DFT results

AlRh(BO3)2 (space group R-3) (temperature: 300, grain: 20, mass of: Al, mass: 103.0) was studied in Boltzmann equation in r²SCAN, with Al's mass set to 103, where its off-diagonal share of the phonon thermal conductivity at room temperature from r2SCAN Boltzmann transport with one atomic species assigned a different mass equals 1 %, its Γ$_{4ph}$/Γ$_{total}$ of heat-carrying phonons at room temperature (r2SCAN, BTE, mass of one element changed) equals 2 %, its κ-weighted median phonon MFP at room temperature with mass substitution on one element (Boltzmann transport, r2SCAN meta-GGA) equals 124.9 nm and its mean phonon thermal conductivity κ$_{ph}$ for 20 nm grains at room temperature from the Boltzmann transport equation with r2SCAN force constants and an altered mass for one atomic species equals 7.62 W m-1 K-1.

Within Boltzmann equation in r²SCAN+rVV10, with I's mass set to 79.9, TaOI$_{2}$ (space group C2/m, no. 12) (temperature: 300, mass of: I, mass: 79.9) is found to have an off-diagonal share of the phonon thermal conductivity at room temperature from r2SCAN Boltzmann transport with one atomic species assigned a different mass of 1 %, a Γ$_{4ph}$/Γ$_{total}$ of heat-carrying phonons at room temperature (r2SCAN, BTE, mass of one element changed) of 9 % and a κ-weighted median phonon MFP at room temperature with mass substitution on one element (Boltzmann transport, r2SCAN meta-GGA) of 38.8 nm.

Within Boltzmann equation in r²SCAN, with Zn's mass set to 9, half-Heusler LiZnAs (space group F$\bar{4}$3m, no. 216) (temperature: 300, grain: 50, mass of: Zn, mass: 9.0) is found to have an off-diagonal share of the phonon thermal conductivity at room temperature from r2SCAN Boltzmann transport with one atomic species assigned a different mass of 1 %, a Γ$_{4ph}$/Γ$_{total}$ of heat-carrying phonons at room temperature (r2SCAN, BTE, mass of one element changed) of 10 %, a κ-weighted median phonon MFP at room temperature with mass substitution on one element (Boltzmann transport, r2SCAN meta-GGA) of 48.0 nm and a mean phonon thermal conductivity κ$_{ph}$ for 50 nm grains at room temperature from the Boltzmann transport equation with r2SCAN force constants and an altered mass for one atomic species of 8.52 W m-1 K-1.

Within Boltzmann equation in r²SCAN, with Pd's mass set to 24.3, Li$_{2}$MgPdO$_{3}$ (space group Pmmn, no. 59) (temperature: 300, mass of: Pd, mass: 24.3) is found to have an off-diagonal share of the phonon thermal conductivity at room temperature from r2SCAN Boltzmann transport with one atomic species assigned a different mass of 4 %, a Γ$_{4ph}$/Γ$_{total}$ of heat-carrying phonons at room temperature (r2SCAN, BTE, mass of one element changed) of 9 % and a κ-weighted median phonon MFP at room temperature with mass substitution on one element (Boltzmann transport, r2SCAN meta-GGA) of 24.5 nm.